{"formula": "LaScSe3", "sg": "Pnma, No. 62", "xc": "r2SCAN+rVV10", "Bader partial charge averaged over La sites [e]": 1.86, "Bader partial charge averaged over Sc sites [e]": 1.79, "Bader partial charge averaged over Se sites [e]": -1.22}
{"formula": "YRhAl4Ge2", "sg": "R-3m, No. 166", "xc": "r2SCAN", "calculated band gap [eV]": 0.0}
{"formula": "Cr2Ir3Zn", "sg": "P4/mmm, No. 123", "xc": "r2SCAN", "relative change in magnetic moment per unit volumetric strain, (dM/M)/(dV/V)": 1.69, "K [GPa]": 231}
{"formula": "Nd6TcO12", "sg": "R-3, No. 148", "xc": "r2SCAN", "remark": "4f levels left out", "calculated direct band gap [eV]": 0.36}
{"formula": "AgIr2F11", "sg": "I4/mcm, No. 140", "xc": "r2SCAN", "linear pressure coefficient of E_g [meV/GPa]": -13.2, "calculated change in band gap per unit volumetric strain [eV]": 0.41, "calculated change in the smallest direct energy gap per unit volumetric strain [eV]": 0.38, "relative change in magnetic moment per unit volumetric strain, (dM/M)/(dV/V)": 0.18, "K [GPa]": 31.1}
{"formula": "Ta2NbSe4", "sg": "C2/m, No. 12", "xc": "r2SCAN", "elastic stiffness constant C11 [GPa]": 164, "elastic stiffness constant C12 [GPa]": 50.9, "elastic stiffness constant C13 [GPa]": 53.5, "elastic stiffness constant C22 [GPa]": 153, "elastic stiffness constant C23 [GPa]": 66.0, "elastic stiffness constant C33 [GPa]": 205}
{"formula": "RaNiO2", "sg": "Cmcm", "xc": "r2SCAN+U", "average electron effective mass [m0]": 1.60}
{"formula": "barium selenide (BaSe)", "sg": "R3m, No. 160", "xc": "r2SCAN+rVV10", "DOS effective mass m_d* of the conduction band [m0]": 1.3, "conduction band effective density of states N_c at 300 K [per cm³]": 3.6e+19, "energy separation between the two lowest conduction bands [eV]": 1.78, "effective mass of a hole (m*_h) [m0]": 0.63, "hole density-of-states effective mass [m0]": 0.79, "valence band effective density of states N_v at 300 K [per cm³]": 1.8e+19}
{"formula": "PH2F3", "sg": "Cmc21, No. 36", "xc": "r2SCAN+rVV10", "E_hull [meV atom⁻¹]": 62, "E_coh [eV/atom]": 3.54, "D_calc [g/cm^3]": 2.30}
{"formula": "KTlF2", "sg": "P21/m", "xc": "r2SCAN", "principal EFG component V_zz at the K site [×10²¹ V/m²]": -1.01, "EFG asymmetry parameter η at the K site": 0.71, "unsigned quadrupole coupling constant (QCC) of K [MHz]": 1.47, "max. NQR freq. (K) [MHz]": 0.796, "principal EFG component V_zz at the Tl site [×10²¹ V/m²]": -10.5, "EFG asymmetry parameter η at the Tl site": 0.47}
{"formula": "K3AcNp2Te6", "sg": "C2/m, No. 12", "xc": "r2SCAN+rVV10", "m_h* (14° from a) [m0]": 0.43, "hole effective mass at 14° from the normal to the ab plane [m0]": 1.8, "hole effective mass along b [m0]": 2.0}
{"formula": "LaY2Cu4Ga2", "sg": "C2/m", "xc": "r2SCAN", "electronic density of states at the Fermi level N(E_F) [per eV per atom]": 0.73}